Simulation summary

Q: What does r²SCAN give for a neutral vacancy on the O sublattice (V$_\text{O}$) in ordered Mg$_{0.9375}$Zn$_{0.0625}$O (space group P4/mmm, tetragonal) (4k position, fractional coordinates 0.25, 0.25, 0.5, O-rich chemical potentials)?
A: The unrelaxed defect formation energy is 6.90 eV and the Δμ$_{tot}$ is 0.0 μB.

Q: What does r²SCAN give for a neutral vacancy on the O sublattice (V$_\text{O}$) in SrCu$_{2}$O$_{4}$ (space group I4$_{1}$/a, tetragonal) (under oxygen-rich conditions)?
A: The unrelaxed defect formation energy is 2.61 eV and the Δμ$_{tot}$ is 2 μB.

Task: estimate the r²SCAN+rVV10 result for a neutral Ga vacancy in defect chalcopyrite ZnGa2Te4 (space group I-4) (site 2c at 0 0.5 0.25, Ga-rich).
Answer: unrelaxed defect formation energy 3.32 eV and Δμ$_{tot}$ 1 μB

Q: What does r²SCAN give for a neutral vacancy on the Zn sublattice (V$_\text{Zn}$) in chalcopyrite-type ZnSiP$_{2}$ (under zinc-rich conditions)?
A: The unrelaxed defect formation energy is 3.74 eV.